Simulation summary

| formula | symmetry | method | result |
|---|---|---|---|
| Ga5Cu6Y3 | Immm | DFT-r2SCAN | average Bader volume of Y 15.2 Å3; average Bader volume of Cu 15.6 Å3; average Bader volume of Ga 18.2 Å3 |
| Cu2AsSe2S | Cmc2_1 | DFT-r2SCAN | average Bader volume of Cu 14.6 Å3; average Bader volume of As 23.4 Å3; average Bader volume of Se 27.0 Å3; average Bader volume of S 25.4 Å3 |
| Mn13Ho10C18 | I-43m | DFT-r2SCAN | average Bader volume of Ho 14.0 Å3; average Bader volume of Mn 11.3 Å3; average Bader volume of C 12.8 Å3 |
| Rb3IrO6 | P4/mnc | DFT-r2SCAN | average Bader volume of Rb 25.8 Å3; average Bader volume of Ir 9.4 Å3; average Bader volume of O 16.4 Å3 |
| AlIn3Y6 | P2_1/m | DFT-r2SCAN | average Bader volume of Y 20.1 Å3; average Bader volume of In 38.0 Å3; average Bader volume of Al 37.0 Å3 |
| Co3Th | R-3m | DFT-r2SCAN | average Bader volume of Th 20.5 Å3; average Bader volume of Co 13.3 Å3 |
| BaSi2As2 | P4_2mc | r2SCAN+rVV10 | average Bader volume of Ba 26.8 Å3; average Bader volume of Si 17.8 Å3; average Bader volume of As 31.2 Å3 |
| Rh2YbGdB2N2 | P4mm | DFT-r2SCAN | average Bader volume of Gd 15.3 Å3; average Bader volume of Yb 14.0 Å3; average Bader volume of Rh 15.9 Å3; average Bader volume of B 5.3 Å3; average Bader volume of N 15.2 Å3 |
| SnLa2O5 | Pnma | DFT-r2SCAN | average Bader volume of La 18.9 Å3; average Bader volume of Sn 10.8 Å3; average Bader volume of O 15.0 Å3 |
| Bi2ScS4Br | C2/m | r2SCAN+rVV10 | average Bader volume of Bi 21.9 Å3; average Bader volume of Sc 10.2 Å3; average Bader volume of S 26.5 Å3; average Bader volume of Br 31.3 Å3 |
| C13H22O2 | Cc | r2SCAN+rVV10 | average Bader volume of C 8.7 Å3; average Bader volume of H 6.3 Å3; average Bader volume of O 15.6 Å3 |
| Sc4AuPSe2 | P2/m | DFT-r2SCAN | average Bader volume of Sc 11.2 Å3; average Bader volume of Au 31.4 Å3; average Bader volume of P 28.2 Å3; average Bader volume of Se 29.3 Å3 |
| V3(P2O7)2 | P21/c | r2SCAN+U | average Bader volume of V 8.8 Å3; average Bader volume of P 2.8 Å3; average Bader volume of O 14.6 Å3 |
| NiLaPN | P4/nmm | DFT-r2SCAN | average Bader volume of La 19.2 Å3; average Bader volume of Ni 11.6 Å3; average Bader volume of P 13.1 Å3; average Bader volume of N 14.8 Å3 |
| Sr(OH)2·H2O | Pmc21 | r2SCAN+rVV10 | average Bader volume of Sr 16.7 Å3; average Bader volume of O 16.2 Å3; average Bader volume of H 2.0 Å3 |
| Ni2AsP | P2_1/c | DFT-r2SCAN | average Bader volume of Ni 10.8 Å3; average Bader volume of As 16.8 Å3; average Bader volume of P 15.1 Å3 |
| Zn4LaCa3 | P4/mmm | DFT-r2SCAN | average Bader volume of Ca 15.5 Å3; average Bader volume of La 25.7 Å3; average Bader volume of Zn 31.9 Å3 |
| Sc7Cs2CCl18 | R-3 | r2SCAN+rVV10 | average Bader volume of Cs 35.3 Å3; average Bader volume of Sc 9.8 Å3; average Bader volume of C 19.3 Å3; average Bader volume of Cl 28.8 Å3 |
| Sc2TiPd5 | Pbam | DFT-r2SCAN | average Bader volume of Sc 10.1 Å3; average Bader volume of Ti 10.0 Å3; average Bader volume of Pd 19.9 Å3 |
| La2Au4InSn3 | P-4m2 | DFT-r2SCAN | average Bader volume of La 24.4 Å3; average Bader volume of Au 26.3 Å3; average Bader volume of In 21.4 Å3; average Bader volume of Sn 22.5 Å3 |
| BiCl3 | P-31m | r2SCAN+rVV10 | average Bader volume of Bi 20.3 Å3; average Bader volume of Cl 33.6 Å3 |
| Bi6Zr5Sc5 | Amm2 | DFT-r2SCAN | average Bader volume of Sc 14.9 Å3; average Bader volume of Zr 19.3 Å3; average Bader volume of Bi 36.1 Å3 |
| TiTa2NbC4 | P2/m | DFT-r2SCAN | average Bader volume of Ti 8.0 Å3; average Bader volume of Ta 10.6 Å3; average Bader volume of Nb 10.7 Å3; average Bader volume of C 11.9 Å3 |
| Tb4Si3S12 | P21/c | DFT-r2SCAN | average Bader volume of Tb 16.5 Å3; average Bader volume of Si 5.3 Å3; average Bader volume of S 29.6 Å3 |